Computed values

## α-cristobalite SiO2(101) with 4.9 Q³ silanols/nm², surface O atom (bonded to Si, and to Al of the adsorbate; 0.3 Å below the adsorbate-free surface's top heavy atom) beside the adsorbed product of the step O-AlMe(OiPr)* + H → O-Al(OiPr)(CH2)* + H2 (earlier: AlMe2(OiPr) monomer binds at O-H and loses Me as CH4), areal coverage of 0.61 per square nanometer
r2SCAN on r2SCAN+rVV10 geometries results
remark: the product may have lower forms
Bader charge of O (ground state): -1.62 e
Bader charge of O (with the core hole, counting its charge): -0.89 e

## hydroxylated monoclinic HfO2(-111) surface (2.3 terminal OH/nm², 2.3 bridging OH/nm²), surface O atom (bonded to 2 Hf, and to Hf of the adsorbate; 0.5 Å below the adsorbate-free surface's top heavy atom; one of 2 alike) beside the adsorbed product of the step O-H* + (O)2Hf(NEtMe)2* → (O)3Hf(NEtMe)* + HNEtMe (earlier: Hf(NEtMe)4 binds at O-H and loses NEtMe as HNEtMe, then the grafted group loses NEtMe as HNEtMe to another O-H), areal coverage of 0.76 per square nanometer
r2SCAN on r2SCAN+rVV10 geometries results
remark: the product may have lower forms
Bader charge of O (ground state): -1.29 e
Bader charge of O (with the core hole, counting its charge): -0.78 e
range of the initial-state O 1s shifts over the like atoms (highest less lowest): 0.28 eV